We ran r²SCAN on Y2InAlC (P4/mmm) and found that its 4d-projected local density of states at the Fermi level per eV per yttrium atom is 0.28, its 5s-projected local density of states at the Fermi level per eV per indium atom is 0.011, its 5p-projected local density of states at the Fermi level per eV per indium atom is 0.20, its 3p-projected local density of states at the Fermi level per eV per aluminum atom is 0.12 and its 2p-projected local density of states at the Fermi level per eV per carbon atom is 0.081.

When triclinic Ag2InPaI8 (P-1) is calculated with r2SCAN+rVV10, the average Bader volume of Ag is 24.6 Å³, the average Bader volume of In is 29.4 Å³, the average Bader volume of Pa is 21.1 Å³ and the average Bader volume of I is 47.4 Å³.

We ran r2SCAN shifted to the HSE06 gap on orthorhombic LaBiO3 (Pnma) and found that its long-wavelength refractive index is 2.19, its electronic dielectric constant is 4.78, its refractive index n (λ = 589 nm) is 2.26, its Δn (long-wavelength limit) is 0.070, its Δn(589 nm) is 0.078 and its Abbe number (νd) is 22.

We ran HSE on monoclinic CdGeAsP (Cc) and found that its calculated bandgap is 1.03 eV.